Computed values

A tin dopant on an aluminum site (next to 8 Al, 2 W and 2 Zr) in Al6WZr [C2/m] (under +1% of biaxial strain in the (001) plane ({101} on the underlying tetragonal axes), 8.33% Sn) was studied in PBEsol, where its D(E) averaged from about 0.4 eV below to about 0.4 eV above EF equals 0.281 states/eV per atom.
A neutral tantalum-on-titanium antisite defect in TaTiSi4 [F222] (36-atom cell) was studied in PBE, where its D(E) averaged from about 0.4 eV below to about 0.4 eV above EF equals 0.296 states/eV per atom.
Within PBEsol, a tin dopant on a silicon site (site 5 of 5) in NiCo4Si10 [R-3m] (10% Sn) is found to have a D(E) averaged from about 0.4 eV below to about 0.4 eV above EF of 0.304 states/eV per atom.
CsCl-type CaTl [Pm-3m] was studied in PBE, where its D(E) averaged from about 0.4 eV below to about 0.4 eV above EF equals 0.522 states/eV per atom.